Calculated properties

compound  symmetry  system  experiment  method  remark  result
the gas-phase reaction CH3CH2SH + SiF(OSiH3)3 → HF + Si(OSiH3)3(SCH2CH3)  -  second reactant: a molecular model of a fluoride; surface modeled: silica  -  transition-state theory with Eckart tunneling on PBE0-D3(BJ)//ωB97X-D3(BJ)  not checked against measurements  log10 rate constant (cm3 molecule-1 s-1, 100 °C, high-P limit) -37.2; log10 rate constant (cm3 molecule-1 s-1, 200 °C, high-P limit) -32.8; log10 rate constant (cm3 molecule-1 s-1, 300 °C, high-P limit) -29.9; log10 rate constant (cm3 molecule-1 s-1, 400 °C, high-P limit) -27.8
gas-phase dissociation Al(O)Me → AlMe + O  -  -  -  CCSD(T)//ωB97X-D3(BJ)  not checked against measurements  bond dissociation energy at 0 K 5.20 eV
Si(111), with one H on each top Si atom  -  etch step (*Si)GeBr3 + HF(g) + H2O(g) → *SiH + GeBr3F(g) + H2O(g) (HF breaking the last Ge-Si back bond, with H2O as the proton's relay), 1.15 nm² cell  -  rev-vdW-DF2//r2SCAN+rVV10  not checked against measurements  pre-reaction coadsorption energy of the two molecules (negative values indicate binding) -0.80 eV; overall reaction energy (isolated reactants to isolated products) 0.43 eV; reaction energy from separated reactants to adsorbed products -0.10 eV; energy required to desorb both gaseous products 0.53 eV
alpha-quartz SiO$_{2}$  P3$_{2}$21  hydrogen–boron defect pair ($\mathrm{H_{i}}$–$\mathrm{B_{Si}}$), μ$_{tot}$(q = -1) = 1 μB, μ$_{tot}$(q = -2) = 0 μB  -  HSE06  one charge is never the lowest (negative U); it has rearranged away from the named sites; the pair isn't bound at some charges; such values missed their lab check  relaxation energy in charge state -1, from the equilibrium geometry of charge state -2 2.59 eV; relaxation energy in charge state -2, from the equilibrium geometry of charge state -1 2.83 eV
AlH3  R-3c  -  formation enthalpy -2.73 kcal/mol, or -0.0296 eV/atom (hexagonal, 298.15 K, decomposition calorimetry)  r2SCAN+rVV10//rev-vdW-DF2  not checked against measurements  formation energy from the elements -0.08 eV/atom
perovskite-phase SrTiO$_{3}$  -  (001) film clamped to the lattice of LaNiO3, space group I4cm, pseudocubic axes a ≤ b, single domain at 0 K and fixed strain  -  r2SCAN+rVV10 with PBEsol's Born charges and ε∞  this method missed its lab check; the cell is polar, so this may be a frozen ferroelectric's response; omits the quantum motion that keeps real SrTiO3 non-polar  large-signal ε$_{r}$ (E ⊥ film plane, ±1 MV/cm) 51.0; out-of-plane induced polarization at 1 MV/cm (stiffer sense) 3.80 μC/cm²; stored energy density U (E = 1 MV/cm, out of plane, stiffer polarity) 1.83 J/cm³
3C-SiC  -  nitrogen interstitial ($\mathrm{N_{i}}$), energetically preferred configuration in each charge state  -  HSE06  not checked against measurements  ΔE$_{form}$ at ε$_{vol}$ = -1.5% (hydrostatic), q = +2, E$_{F}$ at VBM 223 meV; ΔE$_{form}$ at ε$_{vol}$ = +1.5% (hydrostatic), q = +2, E$_{F}$ at VBM -218 meV; formation energy relative to the unstrained crystal at -2% biaxial strain in the (001) plane, most stable orientation, defect charge +2, Fermi energy at the valence band edge 310 meV; formation energy relative to the unstrained crystal at +2% biaxial strain in the (001) plane, most stable orientation, defect charge +2, Fermi energy at the valence band edge -236 meV; strain-induced shift in formation energy for the lowest-energy defect orientation, uniaxial stress along [110], -1% strain, q = +2, E$_{F}$ = E$_{VBM}$ 168 meV; strain-induced shift in formation energy for the lowest-energy defect orientation, uniaxial stress along [110], +1% strain, q = +2, E$_{F}$ = E$_{VBM}$ -60 meV
two-atom system of uncharged F and Cd in free space  -  lowest-lying electronic state obtained  -  scalar-relativistic r2SCAN  -  energy of the highest occupied orbital at an internuclear distance of 1.8 Å -5.75 eV
conversion of surface-bound IrCl3 and BH2 into surface-bound IrCl2 and BH2Cl on Ir(111)  -  -  -  rev-vdW-DF2  this method missed its lab check; only an estimate, as no saddle converged; further bonds break past the saddle  E$_{a}$ relative to separately adsorbed reactants 0.50 eV
Al(acac) adsorbed on Ru(0001)  -  acac: acetylacetonate  -  rev-vdW-DF2  this method missed its lab check  formation energy relative to Al(s), CH$_{4}$(g), H$_{2}$O(g) and H$_{2}$(g) 1.83 eV
pseudomorphic W on Pt(110)  -  3 monolayers  -  r2SCAN+rVV10  the program warned about an electronic state; the slab's magnetism may be an artefact  electron work function 4.45 eV; nearest-neighbor distance from the first layer to substrate Pt 2.69 angstrom; net atomic charge from Bader analysis, per first-layer atom 0.75 e; abs(μ$_{spin}$) per atom (Hirshfeld, top layer) 0.26 μ_B; surface-layer d-band centre with respect to the Fermi level 0.10 eV
YMgZn  P$\bar{6}$2m  structure optimized with r2SCAN  -  LAK  -  average Fermi velocity 4.31 ×10⁵ m/s
AlN (wurtzite), Zn content 16.7% and Zr content 16.7% of cation sites  -  (0001) epitaxial film, +3% biaxial strain, alloy modeled by one Al$_{32}$Zn$_{8}$Zr$_{8}$N$_{48}$ SQS  -  r2SCAN+rVV10  -  average Born dynamical charge of N transverse to the c axis -2.73 e; mean Born dynamical charge of N along [0001] or [001] (c axis) -2.98 e
gas-phase TS for protolytic formation of MoOCl$_{3}$I from MoOCl$_{4}$ and HI with release of HCl  -  on the S = 0 spin surface  -  ωB97X-D3(BJ)  -  d(H–Cl) of the forming bond 1.89 angstrom; MBO of the forming H–Cl bond 0.19
gas-phase DEA reaction GeCl$_{3}$Br + e⁻ → GeCl$_{3}$ + Br⁻  -  -  -  CCSD(T)//ωB97X-D3(BJ)  not checked against measurements  thermodynamic threshold energy at 0 K -0.04 eV
amorphous Ga-Zn-O with Ga:Zn = 2:1  -  Ga atom (bonded to 4 O; 3.53 Å from the defect) at an O vacancy (charge +2; the missing O was bonded to 2 Ga and 2 Zn; nearest metals Ga at 1.8 Å, Zn at 2.3 Å, Zn at 2.6 Å, Ga at 2.6 Å and Zn at 3.0 Å)  -  r2SCAN  not checked against measurements; a learned potential made the glass; includes a lasting rearrangement of the glass; without the cell's charged background, about 0.2 eV higher per unit of positive charge; with the core hole its sign may differ  Ga 1s BE shift (initial state only) vs. mean Ga BE of the defect-free film 0.08 eV; initial-state contribution to the Ga 1s binding energy shift, referenced to the same atom with no defect present -0.05 eV